DFT results

RPBE//rev-vdW-DF2 gives the reaction Mo((CH3)3CN)2Cl2* → Mo((CH3)3CN)2Cl* + Cl* on Mo(110) precovered with 2.3 (CH3)3CN per nm² (1.75 nm² surface supercell) (remark: the saddle has no imaginary mode on a rigid slab; the top lies below the separated reactants or products) a transition-state energy relative to the gas-phase reactant of 1.60 eV. rev-vdW-DF2 gives H2O* → OH* + H*, Ru(0001), 1.9 chd nm⁻² precoverage (1.59 nm² cell, chd: 1,3-cyclohexadiene) (remark: this method missed its lab check on clean surfaces' barriers; any barrier to entering the layer is left out) a transition-state energy relative to the gas-phase reactant of 0.08 eV.